Within harmonic transition-state theory on r2SCAN+rVV10//rev-vdW-DF2, CH3CHCHC(ads) → CH2CHCHC(ads) + H(ads) on Al/Cu-terminated θ-CuAl2(101) (remark: the same calculation in rev-vdW-DF2 missed its lab check on barriers) is found to have a log10 of the rate constant of the forward reaction in s⁻¹ at 200 °C of 1.0, a log10 of the rate constant of the forward reaction in s⁻¹ at 300 °C of 3.0 and a log10 of the rate constant of the forward reaction in s⁻¹ at 400 °C of 4.5.
the reaction Al(CH3CH(CH2)CH3)(iPr-amd)* → Al(iPr-amd)* + CH3CH(CH2)CH3* on Al-terminated Ni2Al3(10-11) (iPr-amd: N,N'-diisopropylacetamidinate) was studied in rev-vdW-DF2 (remark: this method missed its lab check; a much lower path may exist), where its reaction barrier measured from the adsorbed reactant equals 1.25 eV.
A vacant Al site adjacent to a Ge-on-Al substitution (Va_Al–Ge_Al) in AlN (charge -1, spin 1/2, about Cs symmetry, nucleus: Ge with 4 N at 1.79 to 1.91 Å, part of the defect, 4.9 Å from the atom with the most spin) was studied in r2SCAN on HSE06 geometries, where its ⁷³Ge quadrupolar coupling constant equals 38.3 MHz and its Voronoi spin population of the atom equals 0.001 electrons.
gaseous Sb(NHMe)3 (name: tris(methylamido)antimony) was studied in ωB97M-V//ωB97X-D3(BJ) (remark: not checked against measurements), where its VIE equals 8.08 eV and its AIE equals 7.54 eV.
An O atom (bonded to 3 Si at 1.76 to 1.83 Å; 4.3 Å from the defect's centre; 1.6 Å into the amorphous SiO2 from the interface) at an O vacancy (charge +2; 0.2 Å into the amorphous SiO2 from the interface) in a stack of SiO2/Si3N4 interface was studied in r2SCAN ΔSCF on HSE06 geometries (remark: atoms' shifts narrowly missed their lab check; one small model of the interface; the defect has rebonded away from its first site), where its EB − ⟨EB⟩ for O 1s (average taken inside the amorphous SiO2 without the defect) equals 2.39 eV.
A vacant Ga site adjacent to a Mn-on-Ga substitution (Va_Ga–Mn_Ga) in GaN (charge +2, spin 5/2, about Cs symmetry, nucleus: Ga with 4 N at 1.93 to 1.94 Å, 5.57 Å from the atom with the most spin, mean of 2 alike) was studied in DFT-HSE06 (remark: a state with opposed spins is lower; the ground state is unsure), where its e²qQ/h for ⁶⁹Ga equals 11.8 MHz, its ηQ equals 0.32, its Voronoi spin population of the atom equals -0.004 electrons, its PAW-sphere s spin population of the atom equals -0.006 electrons, its l = 1 component of the spin population in the atom's PAW sphere equals -0.011 electrons and its d contribution to the site's PAW-sphere spin magnetisation equals 0.010 electrons.
Within r2SCAN+rVV10//rev-vdW-DF2, the reaction Co(Me-amd)2* → Co(CH3NC(CH3)NCH2)(Me-amd)* + H* on Co/Si-terminated CoSi(100) precovered with 6.4 Cl per nm² (1.56 nm² cell, Me-amd: N,N'-dimethylacetamidinate) (remark: the same calculation in rev-vdW-DF2 missed its lab check on clean surfaces' barriers; the barrier may be far too high, as the path may not begin at the reactant's lowest pose; the surface itself rearranges; the layer rearranges into a higher form than its reference, and a lower one may exist; the barrier may be too low, as DFT didn't follow the whole path; the slab's lower magnetic state isn't used; may be bound too weakly, as this method favours another spin) is found to have an apparent activation energy relative to the gas-phase reactant of -1.92 eV.
Within rev-vdW-DF2//r2SCAN+rVV10, the etch step (*O)2HfF2 + HF(g) + H2O(g) → (*O)HfF3 + *OH + H2O(g) (HF breaking the Hf-O back bond, with H2O as the proton's relay; once the site has reacted with 1 HF; Hf in place of the reacting Si atom; the site also has a dative bond to *OH) on SiO2(101) surface in the α-cristobalite phase with a silanol number of 4.9 OH/nm² (single silanols) (1.63 nm² cell) (remark: not checked against measurements; the path runs on past a lower adduct) is found to have a reaction energy ΔEr (free reactants → free products) of -0.49 eV, a reaction energy from separated reactants to adsorbed products of -0.98 eV and an energy required to desorb the volatile reaction product of 0.49 eV.
the aqueous oxidation of the Si-Sb bond of SiH2(OH)-SbH2 (a cluster model of antimony-doped silicon) by H2O2 with NH3 (3 further explicit waters, etchant at 1 mol/L, its parts already together, multistep oxidation) was studied in r2SCAN-D4/SMD//B3LYP-D4 (remark: this method missed its lab check; in ωB97M-V/SMD it lies below a neighboring minimum, so is no barrier from that side), where its ΔG_TS2 relative to the free reactants (Si-Sb breaking, T = 25 °C) equals 28.1 kJ/mol.
A suspended (0001)-oriented film, 4.02 nm in thickness, of hexagonal Re (space group P63/mmc) (18 atomic layers, 300 K, current along [11-20]) was studied in RPBE on rescaled r2SCAN geometries (remark: not checked against measurements; a lower magnetic state may have been missed), where its Sharvin conductance per unit width with EF shifted by -0.2 eV equals 64.1 G₀/nm, its Sharvin conductance per unit width with EF shifted by -0.1 eV equals 57.4 G₀/nm, its Sharvin conductance per unit width with EF shifted by +0.1 eV equals 49.4 G₀/nm and its Sharvin conductance per unit width with EF shifted by +0.2 eV equals 50.3 G₀/nm.
One impact of a neutral 25 eV Br atom on HfO2(-111) (monoclinic, fluorinated, 18.3 F/nm²) (incident along the normal, on a line that passes 1.14 Å from F 1.0 Å above the top and 1.30 Å from Hf 0.5 Å below the top, slab at 0 K) was studied in r2SCAN molecular dynamics (remark: one trajectory, not a mean), where its maximum recoil energy of any F target atom equals 3.62 eV.
Si on the N site adjacent to a Mg-on-Si substitution (Si_N–Mg_Si) in β-Si3N4 (space group P63/m) (on the N site with 3 Si neighbours at a mean 1.73 Å, net spin 1 μB at charge 0 and 0 μB at charge -1, in a metastable form at charge 0) was studied in DD-r2SCAN (remark: it has rearranged away from the named sites; such values missed their lab check), where its PL FWHM (0 K, electron capture, initial charge 0) equals 0.52 eV and its emission FWHM at 0 K for hole capture in charge state -1 equals 0.53 eV.